We ran HISS on Se on O's site in alpha-quartz SiO2 (space group P3221) (net spin 2 μB at charge +2 and 1 μB at charge +1, in a metastable form at charge +1) (remark: the spin is unsure; such values missed their lab check) and found that its vertical photoluminescence energy for electron capture at charge +2 is 5.59 eV, its vertical photoionisation energy for electron release from charge state +1 is 7.79 eV, its vertical PL energy, valence band hole captured by the defect at q = +1 is 1.18 eV and its vertical optical ionization energy, hole to the valence band, initial charge state +2 is 3.38 eV.

We ran HISS on Y on Hf's site in monoclinic HfO2 (space group P21/c) (net spin 1 μB at charge 0 and 0 μB at charge -1) (remark: the same atoms are lower as another defect; such values missed their lab check) and found that its vertical photoluminescence energy for electron capture at charge 0 is 4.09 eV.

We ran DFT-r2SCAN on a substitutional Se dopant in Si-I (total spin moment of 1 μB in the +1 charge state and 0 μB in the 0 charge state) (remark: such energies were too low in their lab check) and found that its vertical photoluminescence energy for electron capture at charge +1 is 0.18 eV, its vertical photoionisation energy for electron release from charge state 0 is 0.21 eV, its vertical PL energy, valence band hole captured by the defect at q = 0 is 0.56 eV and its vertical optical ionization energy, hole to the valence band, initial charge state +1 is 0.59 eV.

When Mg incorporated on the Si sublattice in 4H-SiC (space group P63mc, hexagonal) (at the k site of Si, total magnetic moment 1 μ_B for q = -1 and 0 μ_B for q = -2) is calculated with DFT-r2SCAN (remark: such energies were too low in their lab check), the vertical photoluminescence energy for electron capture at charge -1 is 1.43 eV, the vertical photoionisation energy for electron release from charge state -2 is 1.93 eV, the vertical PL energy, valence band hole captured by the defect at q = -2 is 0.68 eV and the vertical optical ionization energy, hole to the valence band, initial charge state -1 is 1.17 eV.

We ran DD-r²SCAN on F on N's site next to a vacancy of Ga in wurtzite GaN (space group P63mc) (net spin 1 μB at charge +2 and 2 μB at charge +1) (remark: the spin is unsure; may be a broken-symmetry spin state; such values missed their lab check) and found that its vertical photoluminescence energy for electron capture at charge +2 is 2.35 eV, its vertical photoionisation energy for electron release from charge state +1 is 3.55 eV, its vertical PL energy, valence band hole captured by the defect at q = +1 is 0.14 eV and its vertical optical ionization energy, hole to the valence band, initial charge state +2 is 1.34 eV.

We ran DFT-HSE06 on Mg incorporated on the Ga sublattice in beta-Ga2O3 (space group C2/m, monoclinic) (6-coordinate Ga site, mean Ga–O bond length 2.00 Å, spin-only moments 1 μB (charge 0) and 0 μB (charge -1)) (remark: this level is far from its measurements; such energies were too low in their lab check) and found that its vertical photoluminescence energy for electron capture at charge 0 is 2.07 eV.

We ran DFT-r2SCAN on S incorporated on the N sublattice in β-Si3N4 (3-coordinate N site, mean N–Si bond length 1.73 Å, spin-only moments 1 μB (charge 0) and 0 μB (charge -1)) (remark: one charge is never the lowest (negative U); such energies were too low in their lab check) and found that its vertical photoluminescence energy for electron capture at charge 0 is 0.57 eV, its vertical photoionisation energy for electron release from charge state -1 is 3.12 eV, its vertical PL energy, valence band hole captured by the defect at q = -1 is 1.87 eV and its vertical optical ionization energy, hole to the valence band, initial charge state 0 is 4.41 eV.

When S incorporated on the O sublattice in InGaZnO4 (space group P2/m, monoclinic) (ordered-cation cell, O site, neighbours 1 Ga + 3 In, d_avg = 2.15 Å, M = 1 μB (q = +1), M = 0 μB (q = 0), metastable at q = +1) is calculated with DFT-r2SCAN (remark: one charge is never the lowest (negative U); one charge would lose its carrier to a band; such energies were too low in their lab check), the vertical photoluminescence energy for electron capture at charge +1 is 1.49 eV and the vertical optical ionization energy, hole to the valence band, initial charge state +1 is 0.30 eV.

When Ru on Zr's site in monoclinic ZrO2 (space group P21/c) (net spin 1 μB at charge -1 and 0 μB at charge -2) is calculated with DFT-r2SCAN (remark: such energies were too low in their lab check), the vertical photoluminescence energy for electron capture at charge -1 is 0.07 eV and the vertical photoionisation energy for electron release from charge state -2 is 1.73 eV.